BaTiO3 (space group P4mm), tetragonal perovskite structure, in tension along [001], other stresses relaxed by r²SCAN (remark: in r2SCAN the structure is unstable, or nearly so, even before it's strained; the structure may change to another form before the highest stress) -> shortest Ba-O distance (among the unstrained crystal's neighbours, at the highest stress) 2.65 Å, longest Ba-O distance (among the unstrained crystal's neighbours, at the highest stress) 3.22 Å, shortest Ti-O distance (among the unstrained crystal's neighbours, at the highest stress) 1.79 Å, longest Ti-O distance (among the unstrained crystal's neighbours, at the highest stress) 1.99 Å